Q: What does hybrid DFT (HSE06) give for MgYAuCu (space group F$\bar{4}$3m)?
A: The theoretical E$_{g}$ is 0.00 eV.

Task: estimate the DFT (r2SCAN) result for Ca$_{2}$Ga$_{7}$Ge (space group P$\bar{4}$m2).
Answer: lattice parameter a 4.404 angstrom and c-axis length 10.40 angstrom

Q: What does DFT (r2SCAN) give for the Ti$_{4}$Fe$_{2}$As$_{3}$(010) surface (space group Amm2) (16.6 Å film) (remark: doubtful)?
A: The E$_{surf}$ is 1.71 J/m².

Task: estimate the DFT-PBEsol result for a (0001)-oriented film of Ag$_{4}$Cu (about 11 Å thick ({111} on the underlying cubic axes), with Li for the outermost Ag).
Answer: mean density of states in a window of roughly ±0.2 eV centred on E$_{F}$ 0.384 states/eV per atom

Task: estimate the HLE16 result for Pb substituting for Nb in Ba2LaNbO6 (space group C2/m) (1 in 4).
Answer: total spin magnetic moment of the cell 1.011 μB and maximum site-projected spin moment 0.094 μB

Q: What does DFT (r2SCAN) give for the Co$_{4}$Al$_{5}$Si(010) surface (space group C2/m) (4.0 Å film)?
A: The average nearest-neighbor distance is 2.316 angstrom, the z$_{max}$ − z$_{min}$ of the slab's atomic positions is 2.233 angstrom and the minimum interatomic distance is 2.258 angstrom.

Task: estimate the TASK result for ullmannite-type IrSbSe.
Answer: median photon energy of the optical transitions 4.196 eV

Q: What does DFT (r2SCAN) give for a substitutional In impurity at the Ir site (13-fold site) in Ir$_{3}$Si (space group I4/mcm) (1 in 24)?
A: The lattice parameter a is 5.274 angstrom, the c-axis length is 7.999 angstrom, the ⟨d$_{NN}$⟩ (dopant site, 13-fold coordination) is 2.795 angstrom and the atomic volume change ΔΩ/Ω$_{0}$ is 1.395 %.

Task: estimate the DFT (r2SCAN) result for the V$_{3}$Ru$_{4}$Ni(100) surface (space group I4/mmm) (6.3 Å film).
Answer: average nearest-neighbor distance 2.468 angstrom, z$_{max}$ − z$_{min}$ of the slab's atomic positions 4.426 angstrom and minimum interatomic distance 2.423 angstrom

Q: What does LAK give for the AuSnAs(100) surface (space group C2) (6.7 Å film) (remark: doubtful: it includes the strain energy of another functional's geometry)?
A: The E$_{surf}$ is 0.49 J/m².

Q: What does DFT (r2SCAN) give for the Pt$_{4}$Ni$_{5}$(110) surface (space group C2/m) (10.0 Å film)?
A: The E$_{surf}$ is 2.27 J/m².

Q: What does hybrid DFT (HSE06) give for a neutral O vacancy defect (site 3 of 4) in ferric phosphate (FePO$_{4}$) (space group P$\bar{1}$) (36-atom cell)?
A: The theoretical maximum bandgap in the neighbourhood of the Fermi energy is 2.547 eV, the theoretical E$_{gap}$ (HOMO-LUMO) is 2.547 eV, the total spin magnetic moment of the cell is 0.000 μB and the maximum site-projected spin moment is 4.102 μB.

Task: estimate the DFT (r2SCAN) result for a substitutional Hf impurity at the Ti site (site 1 of 3) in Li$_{3}$Ti$_{4}$O$_{8}$ (space group C2/m) (25% Hf).
Answer: lattice parameter a 8.144 angstrom, length of lattice vector b 8.458 angstrom, c-axis length 5.781 angstrom, ⟨d$_{NN}$⟩ (dopant site, 6-fold coordination) 2.086 angstrom and atomic volume change ΔΩ/Ω$_{0}$ 4.594 %

Task: estimate the r²SCAN+D3(BJ) result for a substitutional Sc impurity at the Mo site in TaWMo$_{2}$Se$_{8}$ (space group Imm2) (1 in 4).
Answer: lattice parameter a 3.391 angstrom, length of lattice vector b 25.70 angstrom, c-axis length 5.880 angstrom, ⟨d$_{NN}$⟩ (dopant site, 6-fold coordination) 2.621 angstrom and atomic volume change ΔΩ/Ω$_{0}$ 2.507 %

Q: What does PET-OMat-S (machine-learned potential) give for Sc5PtAu4 (space group P4/mmm)?
A: The average volume per atom is 19.4 Å³/atom.

Task: estimate the r²SCAN+SOC result for a neutral B interstitial in TiMo$_{2}$Al$_{2}$ (space group P4/mbm) (30-atom cell).
Answer: mean density of states in a window of roughly ±0.4 eV centred on E$_{F}$ 0.447 states/eV per atom